Simulation summary

[r2SCAN+rVV10] Zn3As2 (I41/acd): B_0 = 65 GPa
[DFT (r2SCAN)] tetragonal Co3AlO6 (I41/amd, no. 141): shear modulus G = 98 GPa, Young modulus = 253 GPa
[r2SCAN+rVV10] rhombohedral LiIn2GeAs (R3m, no. 160): calculated band gap E_g = 0.00 eV
[DFT (r2SCAN)] hexagonal PtBe4Al (P-6m2, no. 187): heat of formation = -0.35 eV/atom
[the bands' velocities (r2SCAN, with PBEsol's spin-orbit correction)] tetragonal Li5Pd4Pt (P4/m, no. 83): Drude plasma frequency from r2SCAN, SOC-corrected where applicable = 6.56 eV
[hybrid DFT (HSE06)] hexagonal LiBaP (P63/mmc, no. 194): HSE06 conduction-band complexity factor = 5.1, minimum eigenvalue of the electron effective mass tensor at the HSE06 level = 0.39 m₀, maximum eigenvalue of the electron effective mass tensor at the HSE06 level = 0.53 m₀, smallest HSE06 direct gap between the first and second conduction bands near the band edge = 0.27 eV, assured n-type complexity factor calculated with the HSE06 hybrid functional = 1.5, assured HSE06 electron DOS effective mass = 0.48 m₀
[DFT (PBEsol)] RbK4Li2Te2 (Pnma), compare: mixture: V_PBEsol = 43.04 Å^3/atom, formation energy calculated with the PBEsol functional = -0.686 eV/atom
[DFT (r2SCAN)] tetragonal Hf2SiAsTe2 (P-4m2, no. 115): phonon-limited resistivity at 300 K along the most conductive direction (r2SCAN) = 11.09 μΩ·cm, resistivity ratio of the least conductive to the most conductive direction at the r2SCAN level = 37.04, r2SCAN electron-phonon resistivity at 77 K in the Ziman approximation = 2.22 μΩ·cm, temperature coefficient of resistivity (TCR) due to electron-phonon scattering at 300 K, calculated with r2SCAN = 0.381 % per K, electron transport lifetime τ_tr at 300 K (Drude model, r2SCAN) = 19.8 fs, ħω_p (r²SCAN) = 3.89 eV